DFT results

GaS (R-3m) (-3% uniaxial strain along [1-100], other dimensions held) was studied in PET-MAD-S 1.6+D3(BJ) (machine-learned potential), where its energy relative to the unstrained structure equals 7.639 meV per atom and its longitudinal stress in uniaxial tension (+) or compression (−) equals -3.898 GPa.
wurtzite BAs (P63mc) (+2.4% biaxial strain in the (0001) plane) was studied in MACE-MPA-0 (machine-learned potential), where its energy relative to the unstrained structure equals 17.07 meV per atom and its average in-plane normal stress (+ tensile, − compressive) equals 7.939 GPa.